* MgPt6Ga (P4/mmm): DFT (r2SCAN) electronic density of states N(EF) with SO coupling 0.74 per eV per atom
* tetragonal Au4Ag2Ba (I4/mmm): DFT (r2SCAN) electronic density of states N(EF) with SO coupling 0.36 per eV per atom
* La2Ni3PtSi4 (P-4m2): DFT (r2SCAN) electronic density of states N(EF) with SO coupling 0.57 per eV per atom, atomization energy per atom with SOC 5.39 eV atom⁻¹
* hexagonal IrCo3 (P-6m2): DFT (r2SCAN) electronic density of states N(EF) with SO coupling 0.87 per eV per atom, atomization energy per atom with SOC 5.01 eV atom⁻¹
* monoclinic Ba6Te5 (C2/m): r²SCAN+rVV10 electronic density of states N(EF) with SO coupling 0.48 per eV per atom
* cubic Zn4MoTa (F-43m): DFT (r2SCAN) electronic density of states N(EF) with SO coupling 0.40 per eV per atom
* tetragonal AgLaSbO (P4/nmm): DFT (r2SCAN) electronic density of states N(EF) with SO coupling 0.27 per eV per atom
* cubic IrRuScY (F-43m): DFT (r2SCAN) electronic density of states N(EF) with SO coupling 0.44 per eV per atom, atomization energy per atom with SOC 5.85 eV atom⁻¹